Calculations on the reaction Ru(Me-amd)2(CO)* → Ru(Me-amd)2* + CO* on Ru(0001) (Me-amd: N,N'-dimethylacetamidinate) with optB88-vdW//rev-vdW-DF2 (remark: this method puts whole depositions too far uphill) yield a reaction energy (each species adsorbed separately) of -0.13 eV.
With RPBE//rev-vdW-DF2, we obtain for CH$_2$C(O)CHCCH(a) → CH$_2$CCHCCH(a) + O(a) on the Mo(110) facet (remark: not checked against measurements) a reaction energy (each species adsorbed separately) of -1.28 eV.